Relaxed structures from a DFT study of Si on Ga's site at the Ga core of the 30° Shockley partial in GaP (F-43m)

They can include metastable forms and reference structures, such as a clean host or a free molecule. Learned potentials proposed many of the starting structures, and made any amorphous part.

The defect in the perfect supercell (Ga287P288Si), relaxed in r2SCAN:
576
Lattice="20.0321 -18.8864 0 20.0321 18.8864 0 0 0 15.4207" pbc="T T T"
P 20.033 -16.523 -0.001
Ga 22.26 -15.736 0
P 22.261 -13.375 0.002
Ga 17.807 -12.59 0
Ga 24.486 -12.588 0.003
P 17.808 -10.23 0.001
P 24.488 -10.226 0.003
Ga 13.355 -9.443 -0.001
Ga 20.033 -9.441 0.003
Ga 26.713 -9.441 0.007
P 13.356 -7.082 0
P 20.035 -7.08 0.004
Ga 8.904 -6.296 -0.001
Ga 15.582 -6.295 0.002
Ga 22.26 -6.293 0.004
Ga 28.945 -6.279 0.022
P 8.904 -3.934 0
P 15.581 -3.934 0.003
P 22.258 -3.933 0.004
P 28.927 -3.929 0.003
P 35.618 -3.929 0.003
Ga 31.15 -3.167 0.016
Ga 11.13 -3.148 0.001
Ga 17.806 -3.146 0.004
Ga 24.48 -3.144 0.004
P 4.453 -0.785 -0.001
P 11.13 -0.787 0.003
P 17.806 -0.785 0.004
P 24.482 -0.785 0.002
Ga 6.679 0.001 0.001
Ga 13.356 -0.001 0.003
Ga 20.032 0.002 0.003
Ga 26.706 0.003 0
P 6.679 2.363 0.002
P 13.356 2.361 0.004
P 20.032 2.363 0.003
Ga 8.904 3.147 0.003
Ga 15.582 3.147 0.005
Ga 22.258 3.149 0.001
P 8.904 5.51 0.005
P 15.582 5.51 0.005
P 22.259 5.51 0
Ga 11.13 6.284 0.005
Ga 17.81 6.294 0.002
Ga 24.485 6.297 -0.001
P 11.128 8.651 0.011
P 17.809 8.656 0.002
Ga 20.037 9.443 -0.001
P 20.033 11.804 -0.002
Ga 18.921 -15.736 1.927
P 18.921 -13.376 1.927
P 25.597 -13.377 1.931
Ga 14.468 -12.591 1.925
Ga 21.147 -12.588 1.929
P 14.469 -10.23 1.927
P 21.148 -10.227 1.93
P 27.822 -10.23 1.934
Ga 10.017 -9.443 1.926
Ga 16.694 -9.442 1.928
Ga 23.373 -9.44 1.931
P 10.017 -7.082 1.927
P 16.695 -7.081 1.93
P 23.379 -7.08 1.929
P 30.044 -7.086 1.938
Ga 12.243 -6.295 1.928
Ga 18.921 -6.294 1.931
Ga 25.604 -6.292 1.93
Ga 32.252 -6.28 1.929
P 5.565 -3.934 1.926
P 12.243 -3.934 1.929
P 18.919 -3.933 1.932
P 25.596 -3.933 1.931
P 32.278 -3.93 1.933
Ga 7.792 -3.148 1.927
Ga 14.468 -3.148 1.93
Ga 21.144 -3.146 1.931
Ga 27.815 -3.142 1.937
Ga 34.505 -3.14 1.932
P 1.113 -0.786 1.925
P 7.791 -0.786 1.929
P 14.469 -0.786 1.931
P 21.145 -0.785 1.931
P 27.822 -0.785 1.926
P 34.502 -0.784 1.926
Ga 3.34 0.001 1.927
Ga 10.017 0 1.93
Ga 16.694 0.001 1.932
Ga 23.369 0.003 1.93
Ga 30.05 -0.01 1.921
Ga 36.729 0.004 1.926
P 3.339 2.362 1.928
P 10.017 2.362 1.931
P 16.694 2.363 1.932
P 23.371 2.363 1.929
P 30.051 2.352 1.92
P 36.727 2.363 1.925
Ga 5.565 3.148 1.93
Ga 12.244 3.146 1.932
Ga 18.92 3.149 1.931
Ga 25.596 3.15 1.927
Ga 32.274 3.146 1.924
P 12.243 5.509 1.933
P 18.92 5.51 1.93
P 25.597 5.51 1.926
P 32.275 5.506 1.924
Ga 7.79 6.293 1.934
Ga 14.465 6.302 1.926
Ga 21.146 6.296 1.928
Ga 27.823 6.295 1.925
P 14.463 8.672 1.922
P 21.145 8.657 1.927
P 27.823 8.656 1.925
Ga 10.012 9.437 1.939
Ga 16.694 9.443 1.925
Ga 23.372 9.444 1.926
P 16.674 11.805 1.916
P 23.37 11.805 1.926
Ga 18.911 12.593 1.918
Ga 25.597 12.591 1.926
P 18.92 14.953 1.925
Ga 21.148 15.74 1.925
Ga 28.937 3.144 3.85
P 13.354 11.805 3.843
P 20.023 11.806 3.849
P 20.033 -16.523 3.854
Ga 22.259 -15.737 3.856
P 15.582 -13.376 3.853
P 22.259 -13.376 3.857
Ga 17.808 -12.589 3.855
Ga 24.484 -12.59 3.859
P 11.13 -10.231 3.853
P 17.808 -10.228 3.856
P 24.484 -10.229 3.859
Ga 13.356 -9.443 3.854
Ga 20.034 -9.441 3.857
Ga 26.708 -9.443 3.862
P 13.357 -7.082 3.856
P 20.036 -7.08 3.858
P 26.71 -7.082 3.861
Ga 8.903 -6.296 3.854
Ga 15.582 -6.295 3.857
Ga 22.261 -6.293 3.857
Ga 28.93 -6.291 3.866
P 8.904 -3.934 3.855
P 15.582 -3.933 3.858
P 22.258 -3.933 3.859
P 28.935 -3.933 3.858
P 35.615 -3.933 3.855
Ga 4.453 -3.147 3.853
Ga 11.13 -3.148 3.857
Ga 17.806 -3.146 3.859
Ga 24.481 -3.145 3.859
Ga 31.157 -3.142 3.862
P 4.452 -0.786 3.854
P 11.13 -0.786 3.858
P 17.806 -0.784 3.86
P 24.484 -0.786 3.856
P 31.163 -0.786 3.853
P 37.84 -0.785 3.853
Ga 0.003 0.003 3.853
Ga 6.678 0 3.856
Ga 13.356 0 3.858
Ga 20.032 0.002 3.859
Ga 26.708 0.003 3.855
Ga 33.388 0.004 3.854
P 6.678 2.361 3.857
P 13.356 2.362 3.859
P 20.032 2.363 3.858
P 26.71 2.362 3.853
P 33.388 2.362 3.852
Ga 8.903 3.146 3.859
Ga 22.258 3.15 3.857
Ga 15.58 3.153 3.858
Ga 35.614 3.15 3.853
P 8.903 5.508 3.86
P 15.578 5.517 3.856
P 22.258 5.511 3.856
P 28.937 5.505 3.851
Ga 11.128 6.292 3.86
Ga 17.806 6.298 3.856
Ga 24.484 6.297 3.854
Ga 31.162 6.295 3.852
P 11.129 8.655 3.861
P 17.803 8.66 3.854
P 24.483 8.658 3.854
Ga 13.352 9.444 3.858
Ga 20.031 9.445 3.853
Ga 26.71 9.443 3.853
P 26.709 11.804 3.853
Ga 15.579 12.595 3.853
Ga 22.253 12.592 3.85
P 22.258 14.953 3.853
Ga 17.81 15.743 3.853
Ga 18.921 -15.736 5.782
P 18.92 -13.376 5.783
P 25.597 -13.377 5.786
Ga 14.469 -12.589 5.781
Ga 21.146 -12.589 5.784
P 14.469 -10.229 5.782
P 21.146 -10.228 5.786
P 27.822 -10.23 5.788
Ga 10.017 -9.444 5.781
Ga 16.695 -9.441 5.784
Ga 23.371 -9.441 5.787
P 10.017 -7.082 5.782
P 16.697 -7.081 5.785
P 23.372 -7.081 5.787
P 30.05 -7.083 5.786
Ga 12.243 -6.295 5.783
Ga 18.923 -6.294 5.787
Ga 25.594 -6.293 5.787
Ga 32.271 -6.291 5.784
P 5.565 -3.934 5.781
P 12.243 -3.934 5.784
P 18.92 -3.933 5.787
P 25.596 -3.933 5.786
P 32.277 -3.933 5.782
Ga 7.791 -3.148 5.782
Ga 14.469 -3.147 5.785
Ga 21.145 -3.146 5.787
Ga 27.818 -3.143 5.784
Ga 34.502 -3.142 5.78
P 1.114 -0.785 5.781
P 7.791 -0.787 5.784
P 14.468 -0.785 5.786
P 21.146 -0.785 5.786
P 27.822 -0.785 5.782
P 34.502 -0.784 5.779
Ga 3.341 0.001 5.782
Ga 10.017 -0.001 5.785
Ga 16.693 0.005 5.787
Ga 23.371 0.002 5.785
Ga 30.047 0.004 5.78
Ga 36.728 0.004 5.78
P 3.34 2.362 5.783
P 10.017 2.361 5.786
P 16.692 2.368 5.787
P 23.372 2.362 5.783
P 30.049 2.362 5.78
P 36.727 2.363 5.78
Ga 5.565 3.148 5.785
Ga 12.242 3.147 5.787
Ga 25.597 3.15 5.782
Ga 32.275 3.15 5.78
Ga 18.919 3.151 5.785
P 12.242 5.509 5.787
P 18.918 5.513 5.785
P 25.598 5.51 5.781
P 32.275 5.509 5.78
Ga 7.79 6.294 5.787
Ga 14.467 6.299 5.787
Ga 21.144 6.298 5.783
Ga 27.824 6.294 5.779
P 14.466 8.662 5.786
P 21.142 8.659 5.781
P 27.824 8.655 5.78
Ga 10.014 9.442 5.787
Ga 16.693 9.446 5.783
Ga 23.37 9.445 5.78
P 16.689 11.807 5.781
P 23.365 11.806 5.779
Ga 18.917 12.594 5.78
Ga 25.594 12.591 5.78
P 18.92 14.954 5.78
Ga 21.147 15.741 5.78
P 20.033 -16.523 7.709
Ga 22.259 -15.736 7.711
P 15.582 -13.376 7.709
P 22.259 -13.376 7.712
Ga 17.808 -12.588 7.711
Ga 24.484 -12.59 7.713
P 11.13 -10.23 7.709
P 17.809 -10.228 7.712
P 24.485 -10.229 7.714
Ga 13.356 -9.443 7.71
Ga 20.034 -9.441 7.714
Ga 26.708 -9.443 7.713
P 13.356 -7.082 7.711
P 20.037 -7.08 7.716
P 26.71 -7.082 7.715
Ga 8.903 -6.296 7.709
Ga 15.582 -6.295 7.712
Ga 22.264 -6.293 7.717
Ga 28.93 -6.291 7.706
P 8.904 -3.934 7.71
P 15.582 -3.933 7.713
P 22.259 -3.933 7.715
P 28.935 -3.932 7.71
P 35.616 -3.931 7.706
Ga 4.453 -3.147 7.709
Ga 11.13 -3.147 7.712
Ga 17.806 -3.146 7.714
Ga 24.482 -3.145 7.713
Ga 31.157 -3.141 7.702
P 4.452 -0.786 7.71
P 11.13 -0.786 7.713
P 17.806 -0.784 7.713
P 24.484 -0.785 7.712
P 31.163 -0.785 7.707
P 37.841 -0.784 7.707
Ga 0.003 0.003 7.708
Ga 6.678 0 7.711
Ga 13.356 0.001 7.714
Ga 20.032 0.002 7.713
Ga 26.708 0.004 7.709
Ga 33.388 0.004 7.705
P 6.678 2.362 7.713
P 13.356 2.363 7.714
P 20.032 2.363 7.712
P 26.71 2.363 7.709
P 33.388 2.363 7.707
Ga 8.904 3.147 7.714
Ga 22.258 3.15 7.71
Ga 28.937 3.146 7.71
Ga 15.579 3.155 7.716
Ga 35.614 3.151 7.708
P 8.904 5.509 7.714
P 15.578 5.52 7.718
P 22.258 5.511 7.709
P 28.937 5.507 7.708
Ga 11.129 6.293 7.714
Ga 17.806 6.299 7.713
Ga 24.484 6.297 7.708
Ga 31.162 6.295 7.708
P 11.13 8.656 7.713
P 17.804 8.661 7.712
P 24.483 8.658 7.707
Ga 13.352 9.446 7.714
Ga 20.032 9.446 7.71
Ga 26.71 9.443 7.707
P 13.355 11.808 7.725
P 20.025 11.807 7.71
P 26.709 11.804 7.707
Ga 15.581 12.597 7.709
Ga 22.255 12.592 7.708
P 22.259 14.953 7.708
Ga 17.811 15.743 7.707
Ga 18.922 -15.736 9.637
P 18.921 -13.375 9.638
P 25.598 -13.376 9.641
Ga 14.468 -12.591 9.637
Ga 21.147 -12.588 9.64
P 14.469 -10.23 9.638
P 21.149 -10.227 9.642
P 27.822 -10.23 9.642
Ga 10.017 -9.443 9.636
Ga 16.695 -9.442 9.639
Ga 23.374 -9.44 9.643
P 10.016 -7.082 9.637
P 16.695 -7.081 9.64
P 23.382 -7.08 9.647
P 30.047 -7.085 9.635
Ga 12.242 -6.295 9.638
Ga 18.921 -6.294 9.642
Ga 25.608 -6.292 9.647
Ga 32.254 -6.277 9.639
P 5.566 -3.934 9.636
P 12.243 -3.934 9.639
P 18.92 -3.933 9.642
P 25.596 -3.932 9.642
P 32.278 -3.927 9.63
Ga 7.792 -3.147 9.638
Ga 14.468 -3.147 9.64
Ga 21.145 -3.145 9.641
Ga 27.816 -3.141 9.631
Ga 34.506 -3.139 9.628
P 1.114 -0.785 9.636
P 7.791 -0.786 9.639
P 14.469 -0.786 9.641
P 21.145 -0.785 9.64
P 27.822 -0.784 9.638
P 34.502 -0.783 9.633
Ga 3.341 0.002 9.637
Ga 10.017 0 9.64
Ga 16.694 0.002 9.641
Ga 23.369 0.003 9.639
Ga 30.05 -0.006 9.638
Ga 36.729 0.005 9.633
P 3.34 2.363 9.639
P 10.018 2.363 9.642
P 16.694 2.364 9.641
P 23.371 2.363 9.638
P 30.051 2.355 9.638
P 36.727 2.363 9.635
Ga 5.566 3.148 9.64
Ga 12.244 3.147 9.642
Ga 18.92 3.149 9.64
Ga 25.596 3.15 9.636
Ga 32.274 3.147 9.635
P 12.244 5.511 9.641
P 18.92 5.511 9.638
P 25.597 5.51 9.636
P 32.275 5.507 9.636
Ga 7.79 6.294 9.641
Ga 14.465 6.306 9.648
Ga 21.147 6.297 9.637
Ga 27.823 6.295 9.635
P 21.146 8.658 9.636
P 27.823 8.656 9.635
Ga 10.013 9.438 9.635
Ga 16.696 9.446 9.642
Ga 23.372 9.445 9.635
P 16.679 11.807 9.645
P 23.37 11.805 9.634
Ga 18.914 12.594 9.64
Ga 25.598 12.591 9.635
P 18.921 14.954 9.634
Ga 21.149 15.741 9.635
P 14.463 8.678 9.651
Ga 31.151 -3.161 11.546
P 20.034 -16.523 11.565
Ga 22.26 -15.735 11.566
P 15.581 -13.379 11.564
P 22.261 -13.374 11.568
Ga 17.807 -12.59 11.566
Ga 24.487 -12.587 11.569
P 11.13 -10.231 11.564
P 17.808 -10.229 11.567
P 24.49 -10.225 11.571
Ga 13.355 -9.443 11.565
Ga 20.033 -9.441 11.568
Ga 26.715 -9.44 11.569
P 13.356 -7.082 11.566
P 20.035 -7.08 11.57
P 26.731 -7.079 11.582
Ga 8.904 -6.295 11.564
Ga 15.582 -6.295 11.567
Ga 22.261 -6.293 11.57
Ga 28.951 -6.277 11.552
P 8.904 -3.934 11.566
P 15.581 -3.934 11.568
P 22.258 -3.933 11.569
P 28.929 -3.927 11.566
P 35.62 -3.928 11.556
Ga 4.455 -3.146 11.564
Ga 11.13 -3.148 11.567
Ga 17.806 -3.146 11.569
Ga 24.48 -3.144 11.568
P 4.453 -0.785 11.565
P 11.13 -0.786 11.568
P 17.806 -0.785 11.569
P 24.483 -0.785 11.567
P 31.166 -0.802 11.571
P 37.84 -0.784 11.561
Ga 0.004 0.004 11.564
Ga 6.679 0.001 11.567
Ga 13.356 -0.001 11.569
Ga 20.032 0.002 11.568
Ga 26.706 0.003 11.564
Ga 33.388 -0.002 11.56
P 6.679 2.363 11.568
P 13.357 2.361 11.569
P 20.033 2.363 11.567
P 26.709 2.362 11.564
P 33.387 2.357 11.563
Ga 8.904 3.147 11.569
Ga 15.582 3.148 11.568
Ga 22.258 3.15 11.566
Ga 28.936 3.147 11.563
Ga 35.613 3.147 11.563
P 8.904 5.511 11.57
P 15.583 5.511 11.568
P 22.259 5.51 11.565
P 28.936 5.507 11.563
Ga 11.13 6.286 11.569
Ga 17.81 6.294 11.567
Ga 24.485 6.297 11.563
Ga 31.161 6.295 11.563
P 11.128 8.653 11.564
P 17.81 8.657 11.565
P 24.484 8.657 11.563
Ga 13.345 9.433 11.59
Ga 20.037 9.444 11.564
Ga 26.711 9.443 11.563
P 13.324 11.833 11.628
P 20.034 11.805 11.562
P 26.71 11.804 11.563
Ga 15.594 12.607 11.582
Ga 22.261 12.593 11.562
P 22.26 14.954 11.563
Ga 17.82 15.745 11.561
Ga 18.917 -15.741 13.492
P 18.919 -13.379 13.493
P 25.605 -13.368 13.497
Ga 14.468 -12.591 13.491
Ga 21.145 -12.59 13.495
P 14.469 -10.23 13.493
P 21.147 -10.229 13.496
P 27.838 -10.209 13.499
Ga 10.017 -9.443 13.491
Ga 16.694 -9.442 13.494
Ga 23.373 -9.441 13.497
P 10.017 -7.082 13.492
P 16.695 -7.082 13.495
P 23.376 -7.08 13.498
P 30.12 -7.054 13.5
Ga 12.242 -6.295 13.493
Ga 18.921 -6.294 13.497
Ga 25.599 -6.29 13.498
Si 32.276 -6.295 13.495
P 32.273 -4.01 13.489
P 5.566 -3.934 13.492
P 12.243 -3.934 13.495
P 18.919 -3.933 13.497
P 25.594 -3.932 13.497
Ga 34.521 -3.166 13.489
Ga 7.792 -3.148 13.493
Ga 14.468 -3.148 13.496
Ga 21.144 -3.145 13.497
Ga 27.813 -3.14 13.494
P 1.116 -0.783 13.491
P 7.791 -0.786 13.494
P 14.469 -0.786 13.496
P 21.145 -0.785 13.496
P 27.82 -0.784 13.492
P 34.488 -0.806 13.489
Ga 3.343 0.004 13.492
Ga 10.017 -0.001 13.495
Ga 16.694 0.001 13.497
Ga 23.369 0.003 13.495
Ga 30.045 -0.002 13.49
Ga 36.722 -0.009 13.489
P 3.343 2.366 13.494
P 10.017 2.361 13.497
P 16.694 2.363 13.497
P 23.371 2.363 13.494
P 30.049 2.357 13.49
P 36.721 2.353 13.49
Ga 12.243 3.144 13.497
Ga 18.921 3.148 13.495
Ga 25.596 3.15 13.492
Ga 32.274 3.147 13.49
Ga 5.57 3.154 13.495
P 12.244 5.507 13.497
P 18.921 5.51 13.495
P 25.597 5.51 13.491
P 32.275 5.507 13.491
Ga 7.801 6.305 13.498
Ga 14.471 6.285 13.497
Ga 21.147 6.296 13.493
Ga 27.823 6.295 13.49
P 14.476 8.651 13.497
P 21.147 8.657 13.492
P 27.823 8.656 13.491
Ga 10.043 9.432 13.498
Ga 16.704 9.438 13.494
Ga 23.373 9.444 13.491
P 16.704 11.801 13.491
P 23.371 11.805 13.491
Ga 18.933 12.595 13.491
Ga 25.598 12.591 13.491
P 18.924 14.955 13.49
Ga 21.152 15.743 13.491
P 15.581 -13.379 15.419
P 11.13 -10.231 15.419
P 26.726 -7.08 15.418
Ga 4.454 -3.147 15.419
P 31.167 -0.807 15.406
P 37.839 -0.785 15.418
Ga 0.003 0.003 15.418
Ga 33.388 -0.004 15.419
P 26.709 2.362 15.419
P 33.387 2.356 15.416
Ga 28.935 3.146 15.418
Ga 35.613 3.146 15.418
P 28.936 5.506 15.418
Ga 31.161 6.295 15.418
P 24.484 8.657 15.419
Ga 13.346 9.428 15.406
Ga 26.711 9.443 15.418
P 13.32 11.826 15.362
P 26.71 11.804 15.419
Ga 15.59 12.607 15.398
Ga 22.261 12.592 15.419
P 22.26 14.953 15.419
Ga 17.818 15.744 15.419
